crystal; symmetry; case; theory; result
ordered Sc0.4In0.2Al0.4N; #12; +2% biaxial strain parallel to (001), zero out-of-plane strain; DFT-PBEsol; "E_strain 12.40 meV per atom; ⟨σ_∥⟩ (tension positive) 9.116 GPa"
Sb4AlNAs4; #82; in the unit cell of Sb4GaNAs4; DFT-PBEsol; lowest optical phonon frequency at Γ (imaginary shown as negative) 49.72 cm-1